Calculated properties

Crystal	Symmetry	System	Functional	Remark	Result
CoSi	P213	Mn on Si's site	RPBE	not checked against measurements	formation energy relative to that of Mn's most stable site (extreme Co-rich limit, where a native defect costs no energy) 0.00 eV; formation energy relative to that of Mn's most stable site (extreme Si-rich limit, where a native defect costs no energy) 2.36 eV; formation energy relative to that of Mn's most stable site (chemical potentials midway between their two extremes) 0.64 eV
rutile TiO₂–SnO₂ with (001) superlattice ordering	-	5 and 1 cation planes in turn, stress-free, space group Cmcm, the ideal rutile cell's axes a ≤ b, single domain at 0 K and fixed strain	PBEsol	the same calculation in r2SCAN+rVV10 missed its lab check; the rutile cell can't hold a distortion that may lower it; a very soft mode makes the permittivity uncertain normal to the layers; undoped rutile TiO2 comes out much too soft	mean static permittivity 235; static permittivity normal to the layers 415; static permittivity along a 146; static permittivity along b 146; static permittivity along c 415
gaseous V(vinyl)Cl3	-	name: trichloro(vinyl)vanadium	ωB97M-V without VV10//ωB97X-D3(BJ)	-	dipole moment 2.25 D
breakdown of Al(CH₃)₃Cl already adsorbed on molybdenum (111) into Al(CH₃)₂Cl* and CH₃*	-	-	optB88-vdW//rev-vdW-DF2	the same calculation in rev-vdW-DF2 missed its lab check	activation barrier from the adsorbed reactant 0.01 eV
the gas-phase ion-pair formation e⁻ + MoEtCl → MoCl⁻ + C2H5⁺ + e⁻	-	-	r2SCAN-D4//ωB97X-D3(BJ)	not checked against measurements; a ground state's spin is unsure	thermochemical threshold energy at 0 K 9.49 eV
titanium-doped ZrO₂, monoclinic P21/c polymorph, 6.25% cation-site doping	-	σ = 0, single SQS configuration, Zr₃₀Ti₂O₆₄	HSE06 on r2SCAN+rVV10 geometries	not checked against measurements	highest filled level relative to the polar Pca21 phase's (aligned at the anions) 0.01 eV; lowest empty level relative to the polar Pca21 phase's (aligned at the anions) -0.03 eV
diamond cubic elemental silicon	Fd3̄m, #227	Ni–Zn complex (Niᵢ–Zn_Si), total magnetic moment 2 μB for q = 0 and 1 μB for q = -1	DD-r2SCAN	the spin is unsure; such values missed their lab check	vertical emission energy if radiative (electron capture at charge 0) 0.35 eV; vertical photoionization energy (electron release from charge -1) 0.53 eV; vertical emission energy if radiative (hole capture at charge -1) 0.62 eV; vertical photoionization energy (hole release from charge 0) 0.80 eV
β-phase Si₃N₄ (0001) surface functionalized with NH₂ at 6.0 groups/nm² and NH at 6.0 groups/nm²	-	etch step (*N)2(*NH)Si(OH) + HF(g) + H2O(g) → (*N)2(*NH)SiF + H2O(g) + H2O(g) (HF replacing OH, with H2O as the proton's relay), 1.50 nm² surface cell	RPBE//r2SCAN+rVV10	r2SCAN+rVV10 missed its lab check on barriers; a higher saddle may lie on the way	activation barrier (from the adsorbed state) 2.01 eV; transition-state energy (relative to the separated reactants) 1.29 eV; reverse barrier (from the adsorbed products) 1.90 eV
gas-phase ZrO⁺ production via e⁻ + ZrO(OH) → ZrO⁺ + OH + 2e⁻	-	-	ωB97M-V//ωB97X-D3(BJ)	not checked against measurements	thermochemical threshold energy at 0 K 11.78 eV
a-InZnO (In:Zn = 2:1)	-	O atom (bonded to 4 In at 2.08 to 2.28 Å), sample 2, generated by quenching, no defect introduced	r2SCAN	such values missed their lab check; a learned potential made the glass	quadrupole coupling C_Q of ¹⁷O 3.08 MHz; field-gradient asymmetry η 0.82
complex of Mo_S and an adjacent in-plane V_S in a free-standing 2H-phase MoS₂ monolayer	-	-	r2SCAN+rVV10	not checked against measurements	formation energy when neutral (from bcc Mo and α-S) 7.70 eV; formation energy when neutral (Mo-rich) 4.93 eV; formation energy when neutral (S-rich) 10.48 eV
amorphous InGaZnO_x (In/Ga/Zn molar ratio 4/1/1)	-	O atom (bonded to 3 In and 1 Zn; 2.88 Å from the defect) at an O vacancy holding two H (charge 0; as two H on metals; the missing O was bonded to 3 In and 1 Zn; nearest metals In at 2.1 Å, In at 2.1 Å, In at 2.1 Å, In at 3.3 Å and In at 3.8 Å)	HSE06 on r2SCAN geometries	such values missed their lab check; a learned potential made the glass; includes a lasting rearrangement of the glass	quadrupole coupling C_Q of ¹⁷O 5.09 MHz
amorphous InGaZnO_x (In/Ga/Zn molar ratio 2/1/1)	-	O atom (neighbours Zn at 1.89 Å (which has 5 O), Zn at 2.06 Å (5 O), In at 2.14 Å (5 O), In at 2.47 Å (5 O); 2.85 Å from the defect) at interstitial H (charge -1; as H on metal; nearest metals In at 1.8 Å, In at 1.9 Å, Ga at 2.8 Å, In at 3.4 Å and Ga at 3.5 Å)	HSE06 on r2SCAN geometries	such values missed their lab check; a learned potential made the glass; usually not the lowest form at this charge	quadrupole coupling C_Q of ¹⁷O 2.26 MHz; field-gradient asymmetry η 0.45
SiMe3F adsorbed on bare Ir(111)	-	molecular adsorbate, areal density 0.98 nm⁻²	r2SCAN+rVV10	this method missed its lab check	adsorption energy (negative if bound) -0.57 eV
CF3COOH adsorbed on bare Co(0001)	-	coverage 1.19 per nm², intact	r2SCAN+rVV10	-	shortest bond from adsorbate O to surface Co 1.99 Å; shortest bond from adsorbate C to surface Co 1.92 Å; largest change in C-O bond length on adsorption 0.184 Å; largest change in C-C bond length on adsorption -0.023 Å; largest change in C-F bond length on adsorption 0.015 Å
the aqueous oxidation of the Si-Ge bond of SiH2(GeH3)-GeH3 (a cluster model of SiGe) by HO2⁻	-	3 further explicit waters, etchant at 1 mol/L, multistep oxidation	LC-ωPBE-D3(BJ)/SMD//B3LYP-D4	this method missed its lab check	Gibbs energy of the reactant complex relative to the separated reactants (25 °C) 19.9 kJ/mol; Gibbs energy of the first transition state relative to the separated reactants (Si-O forms, 25 °C) 34.6 kJ/mol; Gibbs energy of the intermediate relative to the separated reactants (adduct, 25 °C) 29.6 kJ/mol; Gibbs energy of the second transition state relative to the separated reactants (Ge-O forms, Si-Ge breaks and O-O breaks, 25 °C) 84.6 kJ/mol; Gibbs energy of the product complex relative to the separated reactants (25 °C) -409.1 kJ/mol
ZnTe	F-43m	interstitial C	HSE06	a lower state may be missing; spin-orbit coupling matters here, and is left out; a charge may not be stable; this method missed its lab check	transition level above valence band (-1/-2) 2.04 eV; transition level below conduction band (-1/-2) 0.28 eV
PtAg₃	Pm3̄m, #221	-	TASK	not checked against measurements	Fermi surface area summed over both spins 28.6 Å⁻²; mean Fermi velocity 11.9 ×10⁵ m/s; density of states at the Fermi level 0.277 states/(eV atom)
monoclinic hafnium(IV) oxide	P2₁/c, #14	F–C complex (F_O–C_O), charge +2, spin 1/2, on the O site with 3 Hf at a mean 2.08 Å and the O site with 3 Hf at a mean 2.08 Å, about C1 symmetry, nucleus: O with 3 Hf at 2.05 to 2.13 Å, 2.77 Å from the atom with the most spin	DD-PBE0 on HSE06 geometries	-	isotropic ¹⁷O hyperfine coupling a -6.15 MHz; axial ¹⁷O hyperfine coupling b (A∥ = a + 2b) -3.51 MHz; net spin on the atom (in its Voronoi cell) 0.026 electrons
YMgZn	P6̄2m, #189	structure optimized with r2SCAN	r2SCAN + Boltzmann transport with a constant relaxation time	this method missed its lab check on Hall coefficients for a constant mean free path; so anisotropic that a polycrystal's value can lie far from the mean	ordinary weak-field Hall coefficient at 295 K (negative if electron-like) (field along a) 1.87 ×10⁻¹⁰ m³/C; ordinary weak-field Hall coefficient at 295 K (negative if electron-like) (field along c) 16.6 ×10⁻¹⁰ m³/C; ordinary weak-field Hall coefficient at 295 K (negative if electron-like) (averaged over directions) 6.79 ×10⁻¹⁰ m³/C
free-standing α-Al₂O₃(101̄0) slab (corundum, R3̄c) with 12 cation layers	-	Miller indices referred to a 4.8 × 4.8 × 13.0 Å cell, 3 HCl adsorbed per 62 Å² surface cell on each side	r2SCAN on r2SCAN+rVV10 geometries	not checked against measurements; sensitive to the arrangement of H	magnitude of the difference between its faces' vacuum levels 0.00 eV
the intermediate in the aqueous cleavage of the Si-O bond of SiF3-OSO2OH (a cluster model of SiO2 in sulfuric acid) by HF	-	3 further explicit waters, etchant at 1 mol/L, associative path; at this point: adduct	B3LYP-D4/C-PCM	-	Si-O distance (bond to the leaving group) 1.698 Å
bare RuAl (110) substrate	-	Al atom (in AlCl2; bonded to 2 Cl, and to 2 Ru of the surface) of reacted AlCl3 (split into AlCl2 (on Ru) and Cl (on Al and Ru)), coverage 1.00 × 10¹⁴ cm⁻²	PBEsol ΔSCF on r2SCAN+rVV10 geometries	not checked against measurements; other products may be lower	core-level Al 2p3/2 binding-energy shift (relative to Al bonded to 3 Cl in gaseous AlCl3, after adding the adsorbate-free surface's work function) -4.32 eV
rhombohedral barium metatitanate	-	Cu interstitial, under the most favourable growth conditions for the dopant, Δμ_Cu = 0 eV relative to the elemental phase	r2SCAN with HSE06 band edges	a lower state may be missing; not checked against measurements	formation energy with Fermi level at valence band top (charge +3) -2.62 eV; formation energy with Fermi level at valence band top (charge +2) -1.23 eV; formation energy with Fermi level at valence band top (charge +1) 1.36 eV; formation energy with Fermi level in mid gap 2.73 eV
clean (100) surface of TiN	-	reaction Mo(PhEt)2 → C16H19Mo* + H* (by C-H scission, on the surface's metal atoms; Mo(PhEt)2 = bis(ethylbenzene)molybdenum) at a full inhibitor layer of ethanol (bound by EtOH → C2H5O* + ½ H2; 6.7 per nm²), 1.78 nm² supercell	rev-vdW-DF2//r2SCAN+rVV10	not checked against measurements; other bonds change too	reaction energy (from the separated reactants to the adsorbed products) 2.11 eV
dissociation of gaseous SnCl(OH)₃ into SnCl(OH)₂ and OH	-	-	CCSD(T)//ωB97X-D3(BJ)	not checked against measurements	bond dissociation energy at 0 K 3.82 eV
hexagonal Pd2Ge	P-62m	r2SCAN structure	HSE06 + Boltzmann transport with a constant mean free path	the same calculation in r2SCAN missed its lab check; the mean Hall coefficient's sign depends on the scattering that is assumed	ordinary weak-field Hall coefficient at 295 K (negative if electron-like) (field along a) 4.92 ×10⁻¹⁰ m³/C; ordinary weak-field Hall coefficient at 295 K (negative if electron-like) (field along c) -4.01 ×10⁻¹⁰ m³/C; ordinary weak-field Hall coefficient at 295 K (negative if electron-like) (averaged over directions) 1.95 ×10⁻¹⁰ m³/C
L12 TaRh3	Pm-3m	-	RPBE	not checked against measurements	ballistic conductance per area (across the (001) plane) 0.764 ×10¹⁵ S/m²; ballistic conductance per area (across the (110) plane) 0.738 ×10¹⁵ S/m²; ballistic conductance per area (across the (111) plane) 0.751 ×10¹⁵ S/m²; ballistic conductance per area (mean over all planes) 0.752 ×10¹⁵ S/m²
dipalladium silicide	P6̄2m, #189	freestanding 0.32 nm thick membrane with (112̄0) surface orientation, made, asymmetric slab of 5 atomic layers, Pd-terminated top surface cut 0.44 Å above the next Pd plane	PBEsol on rescaled r2SCAN geometries	-	density of states at the Fermi level 0.471 states/(eV atom)
gaseous WF2	-	name: tungsten difluoride	B2GP-PLYP-D3(BJ)//ωB97X-D3(BJ)	not checked against measurements; a ground state's spin is unsure; spin-contaminated	vertical electron affinity 1.00 eV
unsupported 2-cation-layer (010) slab cleaved from ferroelectric o-Hf₀.₅Zr₀.₅O₂ (Pca21)	-	polarization along c, alternating Hf and Zr planes, 2 O per 27 Å² cell on each surface replaced by 2 F each	r2SCAN+rVV10	not checked against measurements; it may have no barrier to the lower form; only metastable	surface energy (mean of both faces, relative to the crystal and free HF and H2O at 0 K) -0.89 J/m²; energy relative to the bulk monoclinic (P21/c) phase and free HF and H2O at 0 K -701.0 meV per cation; energy above the lowest structure found for this film 352 meV per cation; magnitude of the difference between its faces' vacuum levels 0.00 eV
zinc blende Ge₀.₅Si₀.₅	F4̄3m, #216	Sr dopant on a Ge site	DD-RSH-CAM	a further charge may be stable; a charge may not be stable	lowest stable charge -2 e